First-principles data

We ran r2SCAN on an In atom (neighbours O at 2.07, 2.13, 2.15, 2.23 and 2.24 Å; nearest metal Zn at 3.03 Å; 2.29 Å from the defect) at an O vacancy (charge +1; the missing O was bonded to 3 In; nearest metals In at 1.8 Å, In at 2.3 Å, In at 3.4 Å, In at 3.6 Å and In at 3.7 Å) in amorphous In-Zn oxide (In:Zn = 2:1) (remark: a learned potential made the glass; it may ionize in a larger cell; this form is never the stable one in HSE06) and found that its atomic s spin population ρs in the PAW sphere is 0.022 electrons, its p-projected spin density integrated over the atomic PAW sphere is 0.024 electrons and its on-site d spin population (PAW sphere) is 0.010 electrons.
When the gas-phase dissociation tBuOH⁺ → tBu⁺ + OH (parent molecule: tert-butanol) is calculated with ωB97M-V//ωB97X-D3(BJ) (remark: not checked against measurements), the dissociation energy D_0 is 1.05 eV.
We ran rev-vdW-DF2//r2SCAN+rVV10 on the ligand transfer F* + SiBr4 → Br* + SiFBr3, which hands Br to a top Zn atom (originally bonded to 4 F and 1 O) on fluorine-passivated wurtzite ZnO(10-10) with 11.9 fluorine atoms per nm² (1.34 nm² cell) (remark: not checked against measurements; the surface is metastable, as it has a lower form) and found that its adsorption energy E_ads prior to reaction, with negative values for exothermic adsorption is -0.42 eV, its reaction energy from the separated reactants to the separated products is -1.17 eV, its final-state energy before desorption, relative to the separated reactants is -1.53 eV and its E_des(product) is 0.36 eV.
When an isolated Ni atom on Ru(0001) precovered with 1 ML of fcc-site H is calculated with rev-vdW-DF2 (remark: the same calculation in r2SCAN+rVV10 missed its lab check on metal adatoms; the program warned about an electronic state), the adatom adsorption energy E_ads (gas-phase atom as zero, negative if bound) is -3.534 eV.
When CH2N4 dissolved in water (singlet, protonated at ring N; ligand, in any protonation state: tetrazolate) is calculated with B3LYP-D4/C-PCM with no outer waters, the highest normal-mode frequency (harmonic) is 3568 1/cm.
When an In atom (bonded to 7 O at 2.08 to 2.60 Å) in amorphous In-Ga-Zn oxide (In:Ga:Zn = 1:2:1) (defect-free, quenched sample 2) is calculated with r2SCAN with semicore states (remark: such values missed their lab check, which had only other elements; a learned potential made the glass), the quadrupole coupling constant C_Q of ¹¹⁵In is 190 MHz.
When the aqueous cleavage of the Sn-N bond of Sn(OH)3-NHSn(OH)3 (a cluster model of the oxidised surface of a nitride of Sn) by H2O2 (keeping its O-O bond) (3 further explicit waters, etchant at 1 mol/L, a path on which the metal first binds the new group) is calculated with ωB97M-V/C-PCM//B3LYP-D4 (remark: this method missed its lab check; includes the metal's uptake of water; the metal may hold too few waters; forms with a further bridge, which can be much lower, were left out), the ΔGRC relative to isolated reactants (T = 25 °C) is -95.2 kJ mol⁻¹, the Gibbs energy of the first transition state relative to the separated reactants (Sn-O forms, Sn-O breaks and H transfer, 25 °C) is 4.9 kJ/mol, the relative free energy of the pre-cleavage intermediate carrying a new non-aqua ligand on the metal (25 °C, sum of isolated reactants set to zero) is -84.2 kJ mol⁻¹, the ΔG(isolated reactants → transition state 2) for cleavage of the Sn–N bond at 25 °C is -30.6 kJ mol⁻¹ and the relative Gibbs energy of the post-reaction complex (25 °C, separated reactants as zero) is -91.6 kJ mol⁻¹.
When gaseous Co(NH2)2 (name: diamidocobalt) is calculated with binary-encounter-Bethe (BEB) theory on Hartree-Fock orbitals with an ωB97M-V threshold (remark: not checked against measurements; its ionization threshold is unsure; Hartree-Fock's electronic state may differ from DFT's), the total electron-impact ionization cross section at 10 eV is 0.142 Å², the total electron-impact ionization cross section at 12 eV is 0.645 Å², the total electron-impact ionization cross section at 15 eV is 1.53 Å², the total electron-impact ionization cross section at 20 eV is 3.18 Å², the total electron-impact ionization cross section at 30 eV is 5.56 Å² and the total electron-impact ionization cross section at 50 eV is 7.73 Å².